First-principles data

PBEsol gives intermetallic CoPt<sub>3</sub> (110) in P4/mmm, tetragonal (3.8 Å film) a net magnetic moment of 0.76 μB/atom.
r2SCAN predicts that Co<sub>3</sub>Se<sub>4</sub> (tricobalt tetraselenide) in C2/m, monoclinic has a net magnetic moment of 0.35 μB/atom.
PBEsol+SOC predicts that the (010) surface of Ti3MoCo2Si3 in Amm2 (5.4 Å film) has a net magnetic moment of 0.14 μB/atom.
WC predicts that K<sub>2</sub>MoCl<sub>4</sub>Br<sub>2</sub> in C2/m, monoclinic has a net magnetic moment of 0.22 μB/atom.
r2SCAN predicts that intermetallic Co<sub>4</sub>CuGa<sub>5</sub> (110) in P4/mmm, tetragonal (8.0 Å film) has a net magnetic moment of 0.32 μB/atom.
r2SCAN gives GdPd2Si3 in P6/mmm a net magnetic moment of 1.17 μB/atom.
PBEsol gives intermetallic HfTa<sub>3</sub>Mn<sub>2</sub>Au<sub>18</sub> in I4mm, tetragonal a net magnetic moment of 0.43 μB/atom.
PBEsol+SOC gives Er<sub>2</sub>O<sub>2</sub>Se (erbium oxyselenide) in P-3m1, trigonal a net magnetic moment of 1.12 μB/atom.
r2SCAN gives intermetallic Ru<sub>6</sub>CuIr<sub>2</sub>Co<sub>6</sub> in Cm, monoclinic (remark: not the ground state) a net magnetic moment of 0.88 μB/atom.
HSE06 gives intermetallic Ni<sub>8</sub>Cu<sub>3</sub> (100) in C2/m, monoclinic (7.5 Å film) a net magnetic moment of 0.65 μB/atom.
HSE12s predicts that VSi<sub>2</sub>O<sub>6</sub> in C2/c, monoclinic has a net magnetic moment of 0.11 μB/atom.
vdW-DF2 gives intermetallic MnNi<sub>5</sub> in Cmmm, orthorhombic a net magnetic moment of 0.97 μB/atom.
PBEsol predicts that intermetallic TiPt<sub>2</sub>Al<sub>4</sub> (10-11) in R-3m, rhombohedral (10.9 Å film) has a net magnetic moment of 0.00 μB/atom.
r2SCAN gives a film, in (11-20) orientation, of titanium gallium nitride (Ti<sub>2</sub>GaN) (about 9 Å thick (on the ordered crystal's own axes), with Zr for the outermost Ti) a net magnetic moment of 0.06 μB/atom.
HSE03 gives a film, in (10-10) orientation, of intermetallic VAl<sub>5</sub> (about 13 Å thick ({11-20} on the underlying hexagonal axes), with In for the outermost Al) a net magnetic moment of 0.33 μB/atom.
r2SCAN+D3(BJ)-ATM gives the (001) surface of Cd2CuP2O8 in P-1 (6.5 Å film) a net magnetic moment of 0.08 μB/atom.